Task: estimate the HSE06 hybrid DFT result for Sr2ScGaO5 (space group Ima2).
Answer: theoretical electronic band gap 4.48 eV

Q: What does HSE06 hybrid DFT give for Bi15O24Sc (space group Pm)?
A: The theoretical electronic band gap is 2.53 eV.

Q: What does DD-r2SCANH with spin-orbit coupling give for BiKO8W2 (space group C2/c)?
A: The excess of the smallest direct bandgap over the fundamental bandgap at the DD-r2SCANH level is 0.17 eV.

Q: What does r2SCAN meta-GGA give for C2Se2Ti3 (space group R-3m)?
A: The formation energy per atom is -1.03 eV/atom.

Q: What does HSE06+D3 give for CdCsLaTe3 (space group Cmcm)?
A: The magnetization M is 0.00 Bohr magnetons per atom.

Task: estimate the HSE06 hybrid DFT result for Ag2S5Sr2Zr (space group C2/m).
Answer: theoretical minimum direct band gap 1.47 eV and theoretical band gap with SOC 1.15 eV

Task: estimate the the study of a defect (r2SCAN, along one configuration coordinate) result for a titanium atom occupying a vanadium lattice site in BaO21V8 (space group P-1).
Answer: full width at half-maximum (FWHM) of the defect-related PL band at room temperature 0.63 eV and total Huang-Rhys (HR) factor of the defect centre 13.6

Q: What does r2SCAN+rVV10 give for CFe2SiY (space group Cmcm)?
A: The site magnetic moment (max.) is 1.82 μB, the volume magnetization μ0M is 0.00 T, the spin polarization ratio at the Fermi energy (absolute value) is 0.00 % and the magnetic energy difference ΔE = E_other − EFM (lowest-energy other order) is -112 meV per magnetic atom.

Task: estimate the r2SCAN meta-GGA result for Bi16MoO48Y15 (space group R3).
Answer: rigidity modulus 26 GPa and Young's modulus 67 GPa

Q: What does r2SCAN meta-GGA give for the (100) facet of InNi2O4 (space group Fd-3m)?
A: The E_surf is 1.26 J m-2.

Q: What does HSE06 hybrid DFT give for Ba4P3 (space group Pbam)?
A: The theoretical electronic band gap is 1.36 eV.

Task: estimate the r2SCAN meta-GGA result for GaLa2O6Sc (space group P2_1/c).
Answer: ρ 6.46 g/cm^3, decomposition energy (negative if stable) 9 meV/atom and atomization energy per atom 6.57 eV/atom